Simulation summary

CaTiGe3 (P63/mmc)
functional: r²SCAN
shear modulus G: 43.1 GPa
modulus of elasticity in tension: 110 GPa
transverse contraction ratio: 0.28
ρ: 5.08 g cm⁻³
incompressibility K: 80.8 GPa
universal anisotropy factor A_U: 0.07